{"formula": "HfTaNb2Ni4Si8", "sg": "I4mm", "xc": "r2SCAN", "net spin moment [μ_B/atom]": 0.15}
{"formula": "lead hexafluorozirconate (PbZrF6)", "sg": "Cmme", "case": "(110) surface, 12.5 Å thick film", "xc": "HSE06", "computed band gap Eg [eV]": 6.74}
{"formula": "La2Ni4AgP3 (lanthanum nickel silver phosphide)", "sg": "P-4m2", "case": "neutral point defect Ni_i, 30 atoms per supercell, pure elements as reference", "xc": "SCAN+rVV10", "remark": "doubtful: it includes the strain energy of another functional's geometry", "formation energy [eV]": 0.91}
{"formula": "BiAsSe", "sg": "Pnma", "case": "(110) surface, 5.2 Å thick film", "xc": "r2SCAN+D3(BJ)-ATM+SOC", "remark": "doubtful: it includes the strain energy of another functional's geometry", "surface formation energy [J m⁻²]": 0.37}
{"formula": "Co5Ni2Al7 intermetallic", "sg": "C2/m", "case": "neutral point defect Co_Ni, 28-atom simulation cell", "xc": "PBEsol", "density of states N(E) averaged over approximately EF ± 0.4 eV [states/eV per atom]": 0.559, "spin polarisation near the Fermi level [%]": 2.83, "net magnetic moment of the simulation cell (spin only) [μB]": 0.939, "largest atomic spin magnetic moment [μB]": 0.117}
{"formula": "Li2Al2SeS3", "sg": "C2", "xc": "PET-MAD-S 1.6 (machine-learned potential)", "G_Hill [GPa]": 23.64, "VRH-averaged elastic modulus E [GPa]": 60.41, "highest zone-center phonon frequency of the computed cell [cm⁻¹]": 430.9, "LiAlS2–LiAlSe2 mixing energy (I-42d endmembers as reference) [meV/atom]": 3.018, "Poisson's ratio (Hill)": 0.278, "longitudinal acoustic velocity (polycrystalline average) [km s⁻¹]": 5.609}
{"formula": "Cr2CoC (chromium cobalt carbide)", "sg": "Pnma", "case": "(100) surface, 7.7 Å thick film", "xc": "r2SCAN", "remark": "doubtful", "density of states N(E) averaged over approximately EF ± 0.2 eV [states/eV per atom]": 0.847, "spin polarisation near the Fermi level [%]": -1.53, "largest atomic spin magnetic moment [μB]": 2.470}
{"formula": "CaMg4Pd2 intermetallic", "sg": "P42/mnm", "xc": "MACE-MPA-0 (machine-learned potential)", "second-order elastic constant C44 [GPa]": 29.23, "Poisson's ratio (Hill)": 0.327, "longitudinal acoustic velocity (polycrystalline average) [km s⁻¹]": 4.521, "isotropic aggregate VS [km s⁻¹]": 2.290, "elastic-constant Debye temperature TD [K]": 274.7}
{"formula": "dinickel germanide (Ni2Ge)", "sg": "P-62m", "xc": "r2SCAN", "density of states N(E) averaged over approximately EF ± 0.4 eV [states/eV per atom]": 0.428}
{"formula": "CoSi4 (cobalt silicide)", "sg": "P3121", "case": "neutral point defect V_Co, 30-atom simulation cell", "xc": "PBEsol", "remark": "doubtful: the average over energy may be far from the value at the Fermi level itself, and can even change the other way", "density of states N(E) averaged over approximately EF ± 0.4 eV [states/eV per atom]": 0.290}
{"formula": "rock-salt yttrium monosulphide", "sg": "Fm-3m", "case": "(001) surface, 8.2 Å thick film", "xc": "PBEsol", "remark": "doubtful", "vacuum work function [eV]": 2.37}
{"formula": "Ni2SiGe", "sg": "P21", "xc": "LDA", "density of states N(E) averaged over approximately EF ± 0.4 eV [states/eV per atom]": 0.420}
{"formula": "In2Al3GaN6", "sg": "Pm", "xc": "HSE06", "InGa2N3–InAl2N3 mixing energy (Pmn21 endmembers as reference) [meV/atom]": -4.400}
{"formula": "RuZn3Cd3 intermetallic", "sg": "C2/m", "xc": "r2SCAN", "cell volume per atom [Å³ per atom]": 17.8}
{"formula": "potassium chromium disulfide (KCrS2)", "sg": "P-3m1", "xc": "r2SCAN+SOC", "largest atomic spin magnetic moment [μB]": 3.087, "magnitude of the largest atomic orbital magnetic moment [μB]": 0.017, "lab value": "KCrS2 (R-3m): ordered moment = 3.04 μB (for Cr, powder neutron diffraction)"}
{"formula": "AuAsO3", "sg": "C2/m", "case": "(100) surface, 7.3 Å thick film", "xc": "HISS+SOC", "remark": "doubtful: it includes the strain energy of another functional's geometry", "surface formation energy [J m⁻²]": 0.58}